Calculated properties

LAK ΔSCF on r2SCAN geometries gives a Ga atom (neighbours O at 1.86, 1.87, 1.90, 1.91 and 2.22 Å; nearest metal Ga at 2.86 Å; 3.27 Å from the defect) at an O vacancy (charge +2; the missing O was bonded to 3 Ga; nearest metals Ga at 1.8 Å, Ga at 2.1 Å, Ga at 2.4 Å, Ga at 2.8 Å and Ga at 3.3 Å) in amorphous form of Ga2O3 (remark: not checked against measurements; a learned potential made the glass; the structure isn't a minimum in HSE06; includes a lasting rearrangement of the glass; without the cell's charged background, about 0.2 eV higher per unit of positive charge) a core-level Ga 2p binding-energy shift (relative to its element's mean in the defect-free film) of 0.38 eV. HSE06 ΔSCF on r2SCAN geometries gives a Ga atom (neighbours O at 1.82, 1.83 and 1.85 Å; H at 1.71 Å; nearest metal Zn at 3.07 Å; 1.71 Å from the defect) at an O vacancy holding one H (charge +1; as H on metal; the missing O was bonded to 3 Ga; nearest metals Ga at 1.8 Å, Ga at 1.9 Å, Ga at 2.5 Å, Zn at 3.4 Å and Zn at 3.6 Å) in amorphous Ga-Zn mixed oxide with a molar Ga-to-Zn ratio of 1:2 (remark: not checked against measurements; a learned potential made the glass; includes a lasting rearrangement of the glass; without the cell's charged background, about 0.2 eV higher per unit of positive charge) a core-level Ga 2p binding-energy shift (relative to its element's mean in the defect-free film) of 0.68 eV. r2SCAN ΔSCF predicts that a Ga atom (neighbours O at 1.84, 1.86, 1.86 and 1.89 Å; nearest metal Ga at 3.02 Å) in amorphous In-Ga mixed oxide with a molar In-to-Ga ratio of 2:1 (quenched structure 8, no defects) (remark: not checked against measurements; a learned potential made the glass) has a core-level Ga 2p binding-energy shift (relative to its element's mean in the defect-free film) of 0.14 eV. LAK ΔSCF on r2SCAN geometries gives a Ga atom (with a share of the trapped electrons; neighbours O at 1.89, 1.90 and 1.92 Å; nearest metal In at 2.66 Å; 1.52 Å from the defect) at an O vacancy (charge 0; the missing O was bonded to 1 In and 2 Ga; nearest metals Ga at 1.5 Å, In at 1.8 Å, Ga at 2.3 Å, Ga at 3.2 Å and Ga at 3.4 Å) in amorphous In-Ga mixed oxide with a molar In-to-Ga ratio of 1:5 (remark: not checked against measurements; a learned potential made the glass) a core-level Ga 2p binding-energy shift (relative to its element's mean in the defect-free film) of -0.40 eV. LAK ΔSCF on r2SCAN geometries predicts that a Ga atom (neighbours O at 1.84, 1.86 and 1.89 Å; H at 1.56 Å; nearest metal Ga at 2.78 Å; 1.56 Å from the defect) at an O vacancy holding one H (charge -1; as H on metal; the missing O was bonded to 3 Ga; nearest metals Ga at 1.2 Å, Ga at 1.8 Å, Ga at 2.8 Å, Ga at 2.9 Å and Zn at 3.5 Å) in amorphous Ga-Zn mixed oxide with a molar Ga-to-Zn ratio of 2:1 (remark: not checked against measurements; a learned potential made the glass; metals trap two of the electrons; without the cell's charged background, about 0.2 eV higher per unit of positive charge) has a core-level Ga 2p binding-energy shift (relative to its element's mean in the defect-free film) of -0.46 eV. LAK ΔSCF on r2SCAN geometries predicts that a Ga atom (with a share of the trapped electrons; neighbours O at 1.85, 1.91 and 1.97 Å; nearest metal Ga at 2.40 Å; 1.56 Å from the defect) at an O vacancy with one H 2.2 Å away (charge -1; as H on metal; the missing O was bonded to 2 Ga and 1 Zn; the metals nearest to the vacant site are Ga at 1.4 Å, Ga at 1.6 Å, Zn at 2.4 Å, Ga at 2.7 Å and Zn at 3.1 Å) in amorphous Ga-Zn mixed oxide with a molar Ga-to-Zn ratio of 5:1 (remark: not checked against measurements; a learned potential made the glass; metals trap two of the electrons; without the cell's charged background, about 0.2 eV higher per unit of positive charge) has a core-level Ga 2p binding-energy shift (relative to its element's mean in the defect-free film) of -0.56 eV. HSE06 ΔSCF on r2SCAN geometries predicts that a Ga atom (with a share of the trapped electrons; neighbours O at 1.88 and 1.92 Å; H at 1.65 Å; nearest metal Ga at 2.52 Å; 1.15 Å from the defect) at an O vacancy holding one H (charge -1; as H on metal; the missing O was bonded to 2 Ga and 1 Zn; nearest metals Ga at 1.2 Å, Ga at 1.7 Å, Zn at 2.7 Å, Ga at 3.5 Å and Zn at 3.6 Å) in amorphous Ga-Zn mixed oxide with a molar Ga-to-Zn ratio of 1:1 (remark: not checked against measurements; a learned potential made the glass; metals trap two of the electrons; without the cell's charged background, about 0.2 eV higher per unit of positive charge) has a core-level Ga 2p binding-energy shift (relative to its element's mean in the defect-free film) of -0.31 eV. r2SCAN ΔSCF predicts that a Ga atom (neighbours O at 1.95, 1.95, 1.97 and 1.97 Å; H at 1.55 Å; nearest metal In at 2.82 Å; 1.55 Å from the defect) at interstitial H (charge -1; as H on metal; nearest metals Ga at 1.5 Å, In at 2.0 Å, In at 2.8 Å, Ga at 3.1 Å and In at 3.5 Å) in amorphous In-Ga mixed oxide with a molar In-to-Ga ratio of 1:1 (remark: not checked against measurements; a learned potential made the glass; usually not the lowest form at this charge; without the cell's charged background, about 0.2 eV higher per unit of positive charge) has a core-level Ga 2p binding-energy shift (relative to its element's mean in the defect-free film) of -0.26 eV. LAK ΔSCF on r2SCAN geometries gives a Ga atom (with a share of the trapped electrons; neighbours O at 1.84, 1.89 and 1.90 Å; nearest metal Ga at 2.50 Å; 1.58 Å from the defect) at an O vacancy with one H 2.2 Å away (charge -1; as H on metal; the missing O was bonded to 3 Ga; the metals nearest to the vacant site are Ga at 1.6 Å, Ga at 1.6 Å, Ga at 2.5 Å, Ga at 3.2 Å and Ga at 3.3 Å) in amorphous In-Ga-Zn oxide (In:Ga:Zn = 1:3:2) (remark: not checked against measurements; a learned potential made the glass; metals trap two of the electrons, and in HSE06 such forms are almost never as stable as charge +1; without the cell's charged background, about 0.2 eV higher per unit of positive charge) a core-level Ga 2p binding-energy shift (relative to its element's mean in the defect-free film) of -0.45 eV. PBEsol ΔSCF on r2SCAN geometries gives the Na–Ga complex (Na_i–Ga_Si) in alpha-quartz SiO2 (charge 0, atom: Ga with 4 O at 1.78 to 1.85 Å, part of the defect) (remark: such values missed their lab check, which had only other elements) a core-level Ga 2p binding-energy shift (relative to Ga on Si's site at charge -1) of 1.22 eV. LAK ΔSCF on r2SCAN geometries predicts that a Ga atom (with a share of the trapped electrons; neighbours O at 1.91, 1.94 and 1.95 Å; nearest metal Zn at 2.42 Å; 1.6 Å from the defect) at an O vacancy with one H 2.8 Å away (charge -1; as H on metal; the missing O was bonded to 1 Ga and 2 Zn; the metals nearest to the vacant site are Zn at 1.5 Å, Ga at 1.6 Å, Zn at 1.9 Å, Zn at 3.2 Å and Zn at 3.5 Å) in amorphous Ga-Zn mixed oxide with a molar Ga-to-Zn ratio of 1:5 (remark: not checked against measurements; a learned potential made the glass; metals trap two of the electrons, and in HSE06 such forms are almost never as stable as charge +1; without the cell's charged background, about 0.2 eV higher per unit of positive charge) has a core-level Ga 2p binding-energy shift (relative to its element's mean in the defect-free film) of -0.27 eV. HSE06 ΔSCF predicts that a Ga atom (bonded to 3 N at 1.88 to 1.89 Å; 2.3 Å from the defect's centre; 1.1 Å into the Al0.25Ga0.75N from the interface at the metal face (0001) of Al0.25Ga0.75N) at an N vacancy (charge +3; 1.2 Å into the amorphous Si3N4 from the interface at the metal face (0001) of Al0.25Ga0.75N) in a stack of Al0.25Ga0.75N/Si3N4 heterostructure formed on the polar surfaces of Al0.25Ga0.75N (remark: atoms' shifts narrowly missed their lab check; one small model of the interface) has a core-level Ga 2p binding-energy shift (relative to the mean line inside the Al0.25Ga0.75N without the defect) of 1.83 eV.